First-principles data

BaAgF6 in R-3m; HSE06; atomic volume 15.1 Å3/atom
Ge<sub>3</sub>C in R3m, no. 160; r²SCAN; formation energy from the elements 0.56 eV/atom
MgCdSi<sub>2</sub>S<sub>6</sub> in R3, no. 146; mBEEF; theoretical E<sub>g</sub> 2.11 eV
ordered Mg<sub>0.5</sub>Zn<sub>0.5</sub>Se in I-42d, no. 122; r²SCAN+D3(BJ)-ATM; mean clamped-ion dielectric constant 5.178; long-wavelength refractive index n<sub>∞</sub> averaged over polarisation directions 2.276; n<sub>e</sub> − n<sub>o</sub> 0.016